DFT results

Compound	Space group	System	Functional	Remark	Result
amorphous multicomponent oxide with In, Ga and Zn cations in a mole ratio of 4:2:3	-	Zn atom (with a share of the trapped electrons; neighbours O at 1.94, 2.07 and 2.08 Å; nearest metal In at 2.78 Å; 2.22 Å from the defect) at an O vacancy holding one H (charge -1; as H on metal; the missing O was bonded to 2 In and 2 Zn; nearest metals In at 2.1 Å, Zn at 2.2 Å, Zn at 2.3 Å, In at 2.4 Å and In at 2.8 Å)	LAK on r²SCAN geometries	such values missed their lab check; a learned potential made the glass; it may ionize in a larger cell; metals trap two of the electrons, and in HSE06 such forms are almost never as stable as charge +1	nuclear quadrupole coupling constant C_Q of ⁶⁷Zn 13.2 MHz; EFG asymmetry parameter η 0.80
the gas-phase protolysis RhCl(PF3)2 + CH3OH → Rh(CH3O)(PF3)2 + HCl	-	-	collision-limit rate theory on ωB97M-V//ωB97X-D3(BJ)	this method missed its lab check on rates; no saddle was found, and the real rate may be far lower	base-10 logarithm of an upper limit to the limiting high-pressure rate constant k∞ in cm³ molecule⁻¹ s⁻¹ at 100 °C -19.9; base-10 logarithm of an upper limit to the limiting high-pressure rate constant k∞ in cm³ molecule⁻¹ s⁻¹ at 200 °C -17.9; base-10 logarithm of an upper limit to the limiting high-pressure rate constant k∞ in cm³ molecule⁻¹ s⁻¹ at 300 °C -16.7; base-10 logarithm of an upper limit to the limiting high-pressure rate constant k∞ in cm³ molecule⁻¹ s⁻¹ at 400 °C -15.7
NbCp(CO)4 adsorbed on Si-terminated NbSi2(10-12)	-	-	optB88-vdW//rev-vdW-DF2	the same calculation in rev-vdW-DF2 missed its lab check; some starts fell apart, so it may be short-lived	ΔE_ads (negative for stable adsorption) -1.50 eV; ΔEf [Nb(s), CH4(g), H2O(g), H2(g) reference] 10.96 eV
the gas-phase dissociation BMe2F⁺ → BMeF⁺ + CH3	-	-	ωB97M-V//ωB97X-D3(BJ)	not checked against measurements	dissociation energy D_0 1.00 eV
rock-salt magnesium oxide	-	substitutional C impurity at the Mg site, net charge -2, 2 unpaired e⁻, C relaxes off-site to a V-C_i-like complex, 1E20 defects/cc, no scattering by free electrons or holes	HSE06 (partly with r²SCAN force constants) + T-matrix and Boltzmann transport	the same calculation in r2SCAN missed its lab check on dopants that give free carriers; the defect's scattering is probably a little low; leaves out scattering by the defect's spin or reorientation	κ_lat(200 K) 43.5 W m⁻¹ K⁻¹; κ_lat(400 K) 26.5 W m⁻¹ K⁻¹; κ_lat(600 K) 18.7 W m⁻¹ K⁻¹
TiO2 in the rutile structure with Al on 2 of the Ti sites and 1 O site left vacant in 16 formula units	-	(110) film, biaxial strain ε = +2%, minimum-energy configuration among those sampled, Cm space group, ideal rutile coordinates with a ≤ b	r²SCAN+rVV10	not checked against measurements; the rutile cell can't hold a distortion that may lower it; for one orientation of the dopants; the cell is polar, so this may be a frozen ferroelectric's response; undoped rutile TiO2 comes out much too soft; includes local shifts around the defects	P_ion (formal charges) 12.7 μC cm⁻²
RuAl (110) surface, bare before adsorption, with 8.0 × 10¹⁴ Br atoms/cm² adsorbed	-	removal of one surface atom as RuBr4(g), 1.00 nm² slab cell	rev-vdW-DF2//r²SCAN+rVV10	not checked against measurements; an upper bound; r2SCAN+rVV10's magnetism here may be an artefact	minimum removal energy over the sites sampled, any ligands coming from the surface 7.12 eV
surface reaction SiC(a) → C(a) + Si(a) on the Ru(0001) facet	-	-	r²SCAN+rVV10//rev-vdW-DF2	not checked against measurements	reaction energy for separately adsorbed reactants and products -0.44 eV
RhCl(CO)3⁺ → CO⁺ + RhCl(CO)2 (gas phase)	-	-	ωB97M-V//ωB97X-D3(BJ)	not checked against measurements	dissociation energy D_0 6.57 eV
vapor-phase elimination of atomic H from H2NO to give HNO	-	-	CCSD(T)//ωB97X-D3(BJ)	not checked against measurements	dissociation energy at 0 K 2.61 eV
monocation [Sr(C2H3O2)(H2O)8]⁺ in water solution	-	capped square antiprismatic, singlet, ligand bound by 1 carboxyl O; ligand, in any protonation state: acetate	B3LYP-D4/C-PCM with no outer waters	-	bond distance d(O–H) for the H with the most positive atomic charge 0.970 angstrom; ZPE 627.2 kJ mol⁻¹; co-ordination number of the strontium centre 9
indium gallium oxide (amorphous, 1 In per 5 Ga)	-	O atom (bonded to 1 In and 2 Ga; 3.43 Å from the defect) at an O vacancy (charge +2; the missing O was bonded to 1 In and 2 Ga; nearest metals Ga at 2.0 Å, In at 2.4 Å, Ga at 2.5 Å, Ga at 3.4 Å and Ga at 3.7 Å)	r2SCAN meta-GGA	such values missed their lab check; a learned potential made the glass; the structure isn't a minimum in HSE06; includes a lasting rearrangement of the glass	NQCC C_Q for ¹⁷O 4.33 MHz; EFG asymmetry parameter η 0.19
isolated V⁰–Cr⁰ atom pair	-	lowest state found, φ defined by V(r) = (Z_1Z_2e²/4πε_0r)φ(r)	scalar-relativistic r²SCAN	not checked against measurements	screening function χ at an internuclear separation of 0.5 Å 0.0647; screening function χ at an internuclear separation of 0.6 Å 0.0397; screening function χ at an internuclear separation of 0.7 Å 0.0244
α-quartz SiO2	P3221	Fe on Si's site, charge -2, spin 2, about C2 symmetry, nucleus: O with 1 Si at 1.56 Å and 1 Fe at 1.95 Å, 1.95 Å from the atom with the most spin, mean of 2 alike	r²SCAN on HSE06 geometries	in a test radical the isotropic part was over 25% off the all-electron value	isotropic hyperfine interaction with the oxygen-17 nucleus -11.2 MHz; ¹⁷O anisotropic hfi parameter (A∥ − a)/2 -1.41 MHz
Ca and Zr co-doped wurtzite AlN (12.5% and 12.5% of cation sites, respectively)	-	no applied stress, one quasirandom Al36Ca6Zr6N48 supercell, single-domain homogeneous reversal by way of the h-BN-type structure	r²SCAN+rVV10	-	average anion displacement relative to the cations 1.114 angstrom; path-averaged effective charge of an anion -3.02 e
Si-H bond cleavage in Si(OSiH3)2(SiH3)-H (cluster model of Si native oxide) by aqueous HF2⁻	-	associative attack at 1 molar etchant, with 3 more water molecules included explicitly	LC-ωPBE-D3(BJ)/SMD//B3LYP-D4	this method missed its lab check	free energy of the product complex with respect to the isolated reactants at 25 °C -80.0 kJ mol⁻¹